Computed values

With rSCAN, we obtain for a neutral vacant lanthanum site (Va_{La}) in cubic La4Ge3 (I-43d, #220) (28-site supercell, μ_Ge at the Ge-rich limit) (remark: doubtful: it includes the strain energy of another functional's geometry) a formation energy E_f of 1.97 eV. With DFT (PBEsol), we obtain for a neutral native strontium interstitial (Sr_{i}) in tetragonal Sr4YSe5 (I4/m, #87) (30 atoms/cell) an average DOS within approximately ±0.4 eV of the Fermi level of 0.328 states/eV per atom. Calculations on monoclinic SbSe2 (C2/m, #12) with r²SCAN+rVV10 yield a computed widest DOS gap near the Fermi level EF of 0.922 eV and a computed E_gap (HOMO-LUMO) of 0.922 eV. Calculations on a cadmium-for-palladium substitution (Cd_{Pd}) in tetragonal CaPd4Sn2 (I4/mcm, #140) (1 out of 16) with GAM (remark: doubtful: it includes the strain energy of another functional's geometry) yield a substitution energy of 1.09 eV. Calculations on a (110)-oriented surface of L10 FeNi (P4/mmm, #123) (slab thickness = 3.5 Å) with DFT (PBEsol) yield a net magnetization of 1.78 μ_B/atom. With BEEF-vdW, we obtain for a rhodium-for-nickel substitution (Rh_{Ni}) in tetragonal PtNiCu2 (I4/mmm, #139) (1 out of 8) an average DOS within approximately ±0.4 eV of the Fermi level of 1.339 states/eV per atom, a spin polarisation near the Fermi level of -8.91 %, a total magnetic moment per cell of 1.498 μ_B and a largest on-site spin moment of 0.179 μ_B. Calculations on a hafnium-for-zirconium substitution (Hf_{Zr}) in rhombohedral Mg2ZrNi9 (R-3m, #166) (1 out of 4) with vdW-DF2 yield an average DOS within approximately ±0.4 eV of the Fermi level of 0.992 states/eV per atom. Calculations on a (110)-oriented surface of orthorhombic La2CoPtGe4 (Amm2, #38) (slab thickness = 7.6 Å) with PET-OMat-S (machine-learned potential) yield a surface energy σ of 1.06 J m⁻².